- Ag8Au4Bi in Pmm2: r2SCAN electrons per atom (filled shells, Bi 6p) 3.4, band centre from the Fermi level (filled shells, Bi 6p) -3.18 eV
- Pd9Cu2Te in P4/mmm: r2SCAN electrons per atom (filled shells, Pd 4d) 9.3, band centre from the Fermi level (filled shells, Pd 4d) -2.66 eV, electrons per atom (filled shells, Cu 3d) 9.8, band centre from the Fermi level (filled shells, Cu 3d) -2.07 eV, electrons per atom (filled shells, Te 5s) 1.8, band centre from the Fermi level (filled shells, Te 5s) -12.38 eV
- RbK2AgO in P4/mmm: r2SCAN+rVV10 electrons per atom (filled shells, O 2p) 5.4, band centre from the valence band top (filled shells, O 2p) -0.54 eV
- Ag2GaAlO4 in I-4: r2SCAN electrons per atom (filled shells, Al 3p) 0.7, band centre from the valence band top (filled shells, Al 3p) -4.06 eV, electrons per atom (filled shells, O 2p) 5.1, band centre from the valence band top (filled shells, O 2p) -3.24 eV
- CaIn2Ge2 in P-3m1: r2SCAN electrons per atom (filled shells, Ge 4p) 3.3, band centre from the Fermi level (filled shells, Ge 4p) -2.78 eV
- CuZrTiO5 in P2_12_12_1: r2SCAN+U electrons per atom (filled shells, Cu 3d) 9.2, band centre from the valence band top (filled shells, Cu 3d) -3.22 eV, electrons per atom (filled shells, Zr 4d) 1.7, band centre from the valence band top (filled shells, Zr 4d) -3.79 eV, electrons per atom (filled shells, Ti 3d) 1.9, band centre from the valence band top (filled shells, Ti 3d) -3.85 eV
- TlMnSeF2 in P4/mmm: r2SCAN electrons per atom (filled shells, Tl 6s) 1.7, band centre from the Fermi level (filled shells, Tl 6s) -5.38 eV, electrons per atom (filled shells, Tl 6p) 0.8, band centre from the Fermi level (filled shells, Tl 6p) -3.50 eV, electrons per atom (filled shells, Mn 3d) 5.1, band centre from the Fermi level (filled shells, Mn 3d) -2.69 eV
- C11H13BrO2Se in Cc: r2SCAN+rVV10 electrons per atom (filled shells, Se 4p) 3.9, band centre from the valence band top (filled shells, Se 4p) -2.74 eV, electrons per atom (filled shells, Br 4p) 5.1, band centre from the valence band top (filled shells, Br 4p) -2.84 eV
- Zr3NiIr2Zn2In in Amm2: r2SCAN electrons per atom (filled shells, Zn 3d) 9.9, band centre from the Fermi level (filled shells, Zn 3d) -7.12 eV, electrons per atom (filled shells, In 5s) 1.2, band centre from the Fermi level (filled shells, In 5s) -6.28 eV, electrons per atom (filled shells, In 5p) 2.5, band centre from the Fermi level (filled shells, In 5p) -3.16 eV
- W3Rh5 in Cmmm: r2SCAN electrons per atom (filled shells, W 5d) 4.8, band centre from the Fermi level (filled shells, W 5d) -3.29 eV, electrons per atom (filled shells, Rh 4d) 8.2, band centre from the Fermi level (filled shells, Rh 4d) -3.40 eV
- RbGaO2 in Pbca: r2SCAN electrons per atom (filled shells, Rb 4p) 5.9, band centre from the valence band top (filled shells, Rb 4p) -9.19 eV, electrons per atom (filled shells, Ga 4s) 0.5, band centre from the valence band top (filled shells, Ga 4s) -5.07 eV, electrons per atom (filled shells, Ga 4p) 0.9, band centre from the valence band top (filled shells, Ga 4p) -2.89 eV
- MgPt2Au in I4/mmm: r2SCAN electrons per atom (filled shells, Pt 5d) 9.2, band centre from the Fermi level (filled shells, Pt 5d) -2.71 eV, electrons per atom (filled shells, Au 5d) 9.7, band centre from the Fermi level (filled shells, Au 5d) -4.50 eV